Simulation summary

formula & space group & system & functional & remark & result \\
\hline
hexagonal La2O3 & P-3m1 & Ti on La's site, charge +2, spin 1/2, about Cs symmetry, nucleus: La with 7 O at 2.35 to 2.83 Å, 4.98 Å from the atom with the most spin, mean of 2 alike & PBEsol on HSE06 geometries & the isotropic part lacks core polarization & isotropic hyperfine constant a_iso of ¹³⁹La -0.74 MHz; anisotropic ¹³⁹La hyperfine coupling constant b (A∥ = a + 2b) 3.30 MHz \\
silylated SiO₂ (α-cristobalite, (101) face) with 2.4 –OSi(CH₃)₃ and 2.4 residual OH per nm² & - & C atom (in a molecule with no bond to the surface; bonded to H, C and N; one of 2 alike) of intact adsorbed 1,3-dimethylimidazol-2-ylidene, adsorbate coverage of 0.61 per nm² & HSE06 ΔSCF on r2SCAN+rVV10 geometries & not checked against measurements; one of several forms of this termination & core-level C 1s binding-energy shift (relative to C bonded to H, C and N in gaseous IMe) 0.09 eV \\
gaseous Co(Me-amd)I & - & Me-amd: N,N'-dimethylacetamidinate & ωB97M-V//ωB97X-D3(BJ) & - & ground-state multiplicity 4 \\
the gas-phase dissociative ionization e⁻ + YCp2(SiH3) → YCp2 + SiH3⁺ + 2 e⁻ & - & - & PBE0-D3(BJ)//ωB97X-D3(BJ) & not checked against measurements & Eth (thermochemical, 0 K) 11.00 eV \\
Ir/Au(100), single adatom at a close-packed step & - & - & r2SCAN+rVV10 & this method missed its lab check on barriers; the adatom is metastable, as it's lower once it enters or rearranges the surface; it may sink or react before it hops; functionals disagree on its spin & upper-terrace diffusion barrier (hopping) 1.340 eV; hopping barrier for interlayer transport down the step, measured from the upper-edge site 1.597 eV; additional step-edge barrier for hopping down, taken as descent saddle energy minus terrace saddle energy 0.191 eV; interlayer diffusion barrier by the exchange (push-out) mechanism, from the upper step edge 0.154 eV; ESB for descent by exchange (descent transition state relative to terrace transition state) -1.253 eV \\
bare α-Al2O3(1-102) & - & etch step Cl2(g) → Cl (on 1 Al) + Cl (on 1 O) (Cl2 breaking its Cl-Cl bond), 1.22 nm² cell & HSE06-D3(BJ)//r2SCAN+rVV10 & - & calculated electronic gap of the starting thin slab model, counting surface states 5.74 eV; slab valence band maximum (VBM) including surface states, relative to vacuum, before reaction -7.38 eV; LUMO level of the slab before the etch step (E_vac = 0) -1.64 eV; calculated electronic gap of the thin slab model at the TS geometry, counting surface states 3.41 eV; calculated bandgap of the thin slab with surface states in the adsorbed-product configuration 3.88 eV \\
fully OH-covered Si-face 4H-SiC(0001) surface (one OH on each surface Si) & - & band of the Mo-O stretch of O bonded to Mo (mixed with the bend of OH bonded to Si; one mode per cell) at the reacting site after the step O-H* + MoO2Cl2 → O-MoO2Cl* + HCl, slab model with a cell area of 1.0 nm² & GGA-PBEsol & an idealized termination; the product may have lower forms & ω_harm 948 cm-1 \\
bare Ta(110) & - & O atom (bonded to H and C, and to 2 Ta of the surface) of intact adsorbed hexafluoroacetylacetone (enol), coverage 0.81 per nm² & RPBE ΔSCF on r2SCAN+rVV10 geometries & not checked against measurements & core-level O 1s binding-energy shift (relative to O bonded to H and C in gaseous Hhfac, after adding the adsorbate-free surface's work function) -1.39 eV \\
(2×1)-O/W(110) with 1/2 ML of O at 3-fold sites & - & reaction SiH3(NiPr2) → SiH3* + NiPr2* (dissociative adsorption), 1.13 nm² simulation cell & r2SCAN+rVV10 & - & TS bond length of the Si–N bond that is cleaved 2.35 Å; lower bound on the magnitude of the imaginary frequency at the transition state 93 cm-1 \\
Ni(111) (clean surface) & - & C atom (in C2H5; bonded to 2 H and C, and to 3 Ni of the surface) of the adsorbed product of the step ZnEt2 → ZnEt* + Et*, adsorbate coverage of 1.20 per nm² & RPBE ΔSCF on r2SCAN+rVV10 geometries & not checked against measurements; the product may have lower forms & C 1s core-level shift vs. C bonded to 3 H and C in gaseous DEZ (adsorbate-free surface work function added) -1.33 eV \\
MoO2(acac)2 adsorbed on Mo(110) precovered with 9.1 NH per nm² & - & 1.75 nm² cell, acac: acetylacetonate & optB88-vdW//rev-vdW-DF2 & the same calculation in rev-vdW-DF2 missed its lab check on clean surfaces; the layer rearranges into a higher form than its reference, and a lower one may exist; an adsorbed state may be short-lived; the layer has a lower arrangement that the search missed & shift in adsorption energy vs. the clean surface (positive if weaker) 1.19 eV \\
Rh(111) (clean surface) & - & C atom (bonded to 3 H and O; one of 4 alike) of intact adsorbed Ti(OMe)4, adsorbate coverage of 1.01 per nm² & PBEsol ΔSCF on r2SCAN+rVV10 geometries & not checked against measurements & core-level C 1s binding-energy shift (relative to C bonded to 3 H and O in gaseous Ti(OMe)4, after adding the adsorbate-free surface's work function) -1.27 eV \\
Mn substituting for Si at the tetragonal MoSi₂(110)/Ta-terminated WC-type TaN(0001) coincidence interface & - & on the most open Si position, 1 solute per 0.71 nm², 4:9 surface-cell ratio, 0.1° in-plane rotation, TaN under 2.8% and 2.5% strain & r²SCAN & not checked against measurements; an idealized interface, with no sites tried inside the TaN & ΔE_seg from a substitutional site in bulk MoSi₂ (negative = attractive) -0.84 eV \\
amorphous Ga-Zn-O with Ga:Zn = 2:1 & - & Zn atom (bonded to 4 O at 1.94 to 2.04 Å), sample 4, generated by quenching, no defect introduced & r2SCAN with semicore states & such values missed their lab check; a learned potential made the glass & ⁶⁷Zn NQCC (C_Q) -17.8 MHz \\
SiHCl₃(ads) → SiCl₃(ads) + H(ads) on TaSi₂(101̄2) (Si termination, Cl precoverage 7.9 nm⁻²) & - & periodic surface cell of 1.53 square nanometres & harmonic transition-state theory on r2SCAN+rVV10//rev-vdW-DF2 & the same calculation in rev-vdW-DF2 missed its lab check on clean surfaces' barriers; the surface itself rearranges; counts from the reactant's rearranged layer; the top may be too high, as its layer is in a higher form than the reactant's; may include a further rebuilding of the surface; may be too fast, as any rise to the separated fragments isn't counted & log10 of the reactive sticking probability at 300 °C, assuming no blocking by the layer -16.8 \\
second transition state in the aqueous cleavage of the Si-O bond of Si(CH3)(OH)2-OSiH3 (a cluster model of a low-k organosilicate) by F⁻ & - & 2 further explicit waters, etchant at 1 mol/L, associative path; at this point: Si-O breaks & B3LYP-D4/C-PCM & - & length of the Si–O bond to the leaving group 2.293 Å; magnitude of the imaginary vibrational frequency 168 cm-1 \\